According to r2SCAN on HSE06 geometries, F on C's site next to Sc on Si's site in 4H-SiC in P63mc (4H polytype, charge +1, spin 1/2, on the hexagonal site of C and the quasi-cubic site of Si, about Cs symmetry, nucleus: Si with 4 C at 1.87 to 1.90 Å, 2.89 Å from the atom with the most spin) (remark: the isotropic part lacks core polarization) has a ²⁹Si Fermi contact term of -41.4 MHz and an axial spin-dipolar term b of the ²⁹Si A-tensor (A∥ = a_iso + 2b) of -3.78 MHz.
According to GGA-PBEsol, P42/nmc tetragonal HfO2, Tb on 6.25% of cation sites, compensating O vacancies on 1.56% of O sites (relaxed lattice parameters and positions (zero stress), one Hf30Tb2O63 SQS, no configurational averaging) (remark: the same calculation in r2SCAN+rVV10 missed its lab check) has a relative energy (polar Pca2_1 phase = 0) of 36.7 meV per formula unit.
At the PBEsol on HSE06 geometries level, a Si dangling bond (backed by three O) with added OH (charge 0; 4.5 Å into the amorphous SiO2 from the interface; nearest its centre are O at 0.5 Å, H at 1.0 Å and Si at 1.3 Å) in a stack of SiO2/Si0.75Ge0.25(110) strained to Si (remark: atoms' shifts narrowly missed their lab check; one small model of the interface) shows an initial-state contribution to the defect-induced Si 2p binding-energy shift of an atom 1.3 Å from the defect's center of 0.13 eV, an initial-state contribution to the defect-induced O 1s binding-energy shift of an atom 2.2 Å from the defect's center of -0.05 eV, an initial-state contribution to the defect-induced O 1s binding-energy shift of an atom 2.4 Å from the defect's center of -0.11 eV, an initial-state contribution to the defect-induced O 1s binding-energy shift of an atom 2.5 Å from the defect's center of -0.12 eV, an initial-state contribution to the defect-induced O 1s binding-energy shift of an atom 2.7 Å from the defect's center of 0.43 eV and an initial-state contribution to the defect-induced O 1s binding-energy shift of an atom 3.2 Å from the defect's center of -0.16 eV.
At the r²SCAN level, a Mo-on-Al substitution (Mo_Al) in cubic ordered In0.25Al0.75P in P-43m (chemically ordered alloy) (remark: this charge state isn't settled) shows a distance between Mo and its nearest neighbor P in the 0 charge state of 2.43 Å, an off-center displacement of Mo (charge state 0) of 0.01 Å, a distance between Mo and its nearest neighbor P in the -1 charge state of 2.37 Å and an off-center displacement of Mo (charge state -1) of 0.00 Å.
According to r2SCAN-D4/SMD//B3LYP-D4, the aqueous cleavage of the Si-O bond of SiF3-OSi(OH)3 (a cluster model of SiO2) by acid hydrolysis with H3O⁺ (2 further explicit waters, etchant at 1 mol/L, associative path) (remark: this method missed its lab check; probably too high, as the hydronium must stay beside the bond) has a Gibbs free energy change from the separated reactants to the fourth intermediate (an adduct) at 25 °C of 59.8 kJ mol⁻¹, a Gibbs energy at 25 °C of the fifth transition state, in which the silicon–oxygen bond breaks, measured from the separate reactants of 69.1 kJ mol⁻¹ and a free energy of the product complex with respect to the isolated reactants at 25 °C of 42.7 kJ mol⁻¹.
At the ωB97M-V/SMD//B3LYP-D4 with no outer waters level, the aqueous conversion of [Ba(C2O4)(OH)(H2O)6]⁻ (distorted dodecahedral, singlet, ligand bound by 1 carboxyl O) to [Ba(C2O4)(OH)(H2O)5]⁻ (capped trigonal prismatic, singlet, ligand bound by 1 carboxyl O) (balanced by liquid water; ligand, in any protonation state: oxalate) (remark: not checked against measurements) shows a Gibbs energy change under standard-state conditions at 25 °C of -4.8 kJ mol⁻¹.
According to r2SCAN+rVV10, w-ZnO:Ca with Ca at 25% of cation sites ((0001) thin film under +2% biaxial strain, one quasirandom Zn36Ca12O48 supercell) (remark: not checked against measurements) has a static k value perpendicular to the c-axis at fixed strain of 8.73 and a clamped static relative permittivity along the c axis of 11.09.
At the r²SCAN level, V_O + F near the interface of a-SiO2 on a-InGaZnO4 (a-SiO2 side of interface 2, d = 0.1 Å) (remark: one site in one model; a metastable level in HSE06; the glass itself may hold the carrier; the same calculation in HSE06 missed its lab check) shows a (0/-1) charge transition level above the VBM of amorphous InGaZnO4 of 1.51 eV.
At the r2SCAN+rVV10 level, AlN(10-10) whose top Al and N atoms carry one NH2 and one H respectively, after Br has displaced 2.2 NH2 per nm² (periodic surface cell, 0.93 nm² in area) shows a VBM of the upper half of the slab vs. vacuum of -5.96 eV and a local LUMO energy in the slab's upper half (vacuum level as zero) of -1.59 eV.
At the PBEsol on r2SCAN geometries level, an extra Mg atom in hydrogenated amorphous silicon carbonitride (SiCN:H) with 21% H (mean over cells' lowest sites) (remark: not checked against measurements; the glass is a bond-switching model; the guest binds to a flaw of the glass in some cells; a charge between them is left out, as it didn't stay on the guest) shows a (2+/0) defect level above the top of the valence band of 0.94 eV.
According to RPBE on rescaled PBEsol geometries, the step along [1-210] (that of faces tilted towards (10-10)) on the (10-11) surface of Co in P63/mmc (unreconstructed, terrace ending in a close pair of planes, one layer high, from the vicinal (30-32) surface with terraces 12.5 Å wide, lowest-energy edge termination in PBEsol, whose least coordinated atom is Co with 8 neighbours) (remark: the same calculation in r2SCAN+rVV10 missed its lab check; depends on the convention for the terraces' area, here their perpendicular projection) has an energy to form one repeat length of step edge of 67 meV and a step line energy of 26.6 meV/Å.
At the r2SCAN+rVV10 level, rock salt ZnO with Ce on 2.08% of the cation sites and compensating vacancies on 2.08% of the cation sites (stress-free, one quasi-random Zn46CeO48 cell) shows an average Bader charge of Zn of 1.33 e, an average Bader charge of Ce of 2.28 e and an average Bader charge of O of -1.33 e.
At the optB86b-vdW level, a bilayer of GaSe-type GaInS2 (S-Ga-In-S from the bottom) on HfSe2 in AbC AccA stacking (sites labeled bottom to top, uppercase for anions and lowercase for cations, strained to the same lattice parameter) (remark: not checked against measurements; sensitive to the choice of valence shells) shows a perpendicular distance between facing atomic planes of neighbouring layers of 3.080 Å.
According to HSE06 ΔSCF on r2SCAN+rVV10 geometries, a Si atom (bonded to 2 H and 2 N, and to O of the surface) of intact adsorbed SiH2(NMe2)2 on clean (0001) face of Al2O3 in the alpha phase (surface concentration Γ = 0.73 nm⁻²) (remark: its lab check passed, but had no case like this; partly dissociated, with a bond stretched by over 18%; a bond of the surface opens) has a binding energy Eb of the silicon 2p3/2 level with respect to the vacuum level of the surface without adsorbates (calibrated to one measured line) of 106.65 eV.
At the r²SCAN level, an Au-on-Mo substitution (Au_Mo) in orthorhombic molybdenum hemicarbide in Pbcn shows a partial charge on gold from Bader analysis of -0.33 e, an atomic magnetic moment of gold of 0 μ_B, a relaxation volume ΔV_rel of 3.1 Å3, a d_min(Au-C) of 2.22 Å and a d_min(Au-Mo) of 2.79 Å.
At the optB86b-vdW on r2SCAN geometries level, a Cd-on-Ti substitution (Cd_Ti) in cubic RuTi in Pm-3m (remark: not checked against measurements; may not be converged with the cell's size) shows a solution energy of Cd relative to bulk Cd and bulk Ti of 1.89 eV.